Q: What does r²SCAN+U give for SrCrAsO6 (P312, #149)?
A: The average spin moment per Cr atom including induced moments is 1 Bohr magnetons.

Task: estimate the r²SCAN result for PdPtZnIn (F-43m).
Answer: interband part of Im ε(ω) at a photon energy of 3 eV 5.7 and interband part of Im ε(ω) at a photon energy of 5 eV 7.8

Task: estimate the r²SCAN+rVV10 result for C6H10O3N2·H2O (P1, #1).
Answer: density-of-states mass of conduction electrons 2.8 m0, effective conduction band density of states (300 K) 1.2e+20 per cm³, spacing of the two lowest CBs 0.62 eV, hole effective mass m_h* 3.9 m0, m_dh* 9.1 m0 and N_V (300 K) 6.8e+20 per cm³

Q: What does r²SCAN shifted to the HSE06 gap give for Na2BiInS4 (P2/m)?
A: The refractive index at 589 nm nearly normal to the ab plane is 2.67, the refractive index at 589 nm for light polarized along b is 2.91 and the refractive index n at 3° from [100] (λ = 589 nm) is 2.96.